Calculated properties

When ScZrNbAl3 (R3m) is calculated with r²SCAN, the density ρ is 4.55 g/cm3, the E_compound − E_competing phases is 42 meV atom⁻¹, the E_coh per atom is 4.94 eV per atom and the DOS(EF) is 0.62 per eV per atom.